Within DFT (r2SCAN), BaAl(BO3)F2 (BABF) in P-62c is found to have a static dielectric constant ε0 of 8.9.